crystal & symmetry & case & functional & remark & result & expt. \\
\hline
Co$_2$Si$_6$Ti & P$\bar{3}$m1 & -3% biaxial strain in the (11-20) plane & LDA (VWN) & - & density of states within about 0.2 eV of the Fermi level 0.366 states/eV per atom & - \\
WRe3P6Sb2 & Cm & - & DFT-r2SCAN & - & formation energy -0.1 eV/atom & - \\
Al$_4$As$_3$Ga$_2$Sb$_3$ & P3m1 & - & TASK & - & calculated smallest direct gap 0.605 eV & - \\
F$_5$SnV & Immm & spins alternating (110) planes & DFT-r2SCAN & - & density 3.880 g/cm³; mean distance to the nearest neighbour 1.982 Å & - \\
Ge$_4$SSe$_2$Te & P2/m & - & DFT-HSE06 & doubtful: it includes the strain energy of another functional's geometry & formation energy -0.1 eV/atom & - \\
CCoMgRh$_2$ & P4/mmm & - & DFT-HSE06 & doubtful: the run may have ended in a false, metastable or unconverged electronic or spin state; without LO-TO splitting & highest zone-center phonon 548 cm-1 & - \\
Ag$_3$Au$_3$CoIn$_5$ & P3m1 & - & PBEsol+SOC & - & magnetic moment 0.1 μB/atom & - \\
Ta5Nb3 & Im-3m & - & r2SCAN-L & - & volume 18 Å³/atom & - \\
HgI$_2$ (mercury diiodide) & C2/m & on the lattice of CdI2 & HSE06+D3(BJ) & - & calculated band gap 1.9 eV & unstrained HgI2 (alpha, tetragonal): band gap 2.13 eV \\
As$_2$BaCaSn & Cmc2$_1$ & - & PET-MAD-S 1.6 (machine-learned potential) & without LO-TO splitting & highest zone-center phonon 229 cm-1 & - \\
FeGa$_2$S$_4$ (iron thiogallate) & P$\bar{3}$m1 & spins ferromagnetic & rev-vdW-DF2 & - & density of states within about 0.4 eV of the Fermi level 0.560 states/eV per atom; spin polarisation near the Fermi level -57.09 %; largest spin moment on one atom 3.251 μB & - \\
FeS$_4$W$_3$ & P$\bar{1}$ & - & DFT-r2SCAN & - & largest spin moment on one atom 3.334 μB & - \\
wolframite-type magnesium wolframate & P2/c & +1.5% uniaxial strain along [100], other dimensions held & DFT-PBEsol & - & mean distance to the nearest neighbour 1.887 Å; shortest distance from W to its first shell of neighbours 1.807 Å; longest distance from W to its first shell of neighbours 2.128 Å & - \\
Ge$_4$Ni$_3$Pt & Pm & +4.5% uniaxial strain along [010] & DFT-PBEsol & - & volume 14 Å³/atom & - \\
Hf$_2$PtS$_6$ & R$\bar{3}$ & at 2 GPa & rev-vdW-DF2 & doubtful & refractive index at 589 nm 3.855; extinction coefficient at 589 nm 1.157 & - \\
InNiY & Pnma & - & DFT (LDA) & doubtful: it includes the strain energy of another functional's geometry & formation energy -0.5 eV/atom & - \\